ferroelectric Pca2_1 Hf0.5Zr0.5O2(001) film sandwiched between W(110) electrodes under short-circuit conditions, 8 cation planes thick, ordered alloy, bcc W strained to fit the film, abrupt single-domain model, polarization counted from cubic fluorite, with 1/2 O removed and 1/2 F added for each outermost cation at its top interface, polarized toward the top interface by LDA on r2SCAN+rVV10 geometries (remark: not checked against measurements) -> electric field across the film thickness (negative when opposing the polarisation) 0.4 MV/cm